rev-vdW-DF2 predicts that CpH adsorbed on bare CoSi2(111), ending in a Si-Co-Si trilayer (molecular adsorption, coverage 0.91 nm⁻²) has a shortest bond from adsorbate C to surface Si of 1.95 Å.